DFT results

## Ba2CrO5SSb (I4mm, #107)
OFR2 results
volume: 14.6 A^3/atom

## NbWSSe3 (P3m1)
HSE06+D3(BJ) results
remark: without LO-TO splitting
highest phonon wavenumber at q = 0 (without LO–TO splitting): 427 cm^-1

## CaCu2ScTa (I-4m2, #119)
PET-MAD-S 1.6 (machine-learned potential) results
remark: doubtful: it relaxed to a cell whose proportions differ from the given one's by over 8%
K0: 78 GPa

## Au2CdGeS2Se2 (C2, #5)
r2SCAN results
mean Cd-site bond distance (CN = 4): 2.636 Å